Calculated properties

BiMgZnInO6 (R3), carriers: electrons by HSE06 with spin-orbit coupling where it matters, at 300 K → density-of-states mass of the electrons in HSE06 0.28 mₑ
Tl2Ge2O7 (Imma, #74) by hybrid DFT (HSE06) → density-of-states mass of the electrons in HSE06 0.18 mₑ, complexity factor of the electrons in HSE06 1, electron mass in HSE06, in the lightest direction 0.17 mₑ, electron mass in HSE06, in the heaviest direction 0.19 mₑ, least vertical distance from the electrons' band to the next, near its edge, in HSE06 2.52 eV, assured complexity factor of the electrons in HSE06 1
CdIn2GeN4 (Pmn21, #31), carriers: electrons by HSE06 with spin-orbit coupling where it matters, at 300 K → density-of-states mass of the electrons in HSE06 0.13 mₑ